First-principles data

compound & space group & theory & result \\
\hline
intermetallic Mn$_{2}$Fe$_{3}$Ga$_{3}$ & Pmmm, no. 47 & r2SCAN & largest atomic magnetic moment 3.15 μB; J$_{s}$ 1.52 T; unsigned degree of spin polarisation at E$_{F}$ 21 %; energetic preference for ferromagnetism over the lowest-lying alternative ordering 29 meV per magnetic atom \\
silver(III) oxide & Fdd2, no. 43 & r2SCANh & calculated band gap 1.5 eV \\